Simulation summary

## RaPaO3 in Pnma, no. 62
r2SCAN meta-GGA results
density of states effective mass for electrons: 0.36 mₑ
effective DOS N_c (T = 300 K): 5.4e+18 cm^-3
separation between the lowest conduction band and the next one of the same spin: 0.27 eV
m*_DOS,h: 37 mₑ
N_V (300 K): 5.7e+21 cm^-3
energy separation to the next valence band of the same spin: 0.00 eV